Compound	Space group	Theory	Surface energy [J/m2]
Ir4MgB4(1 2 0) surface	P4_2/n, no. 86	r2SCAN	1.7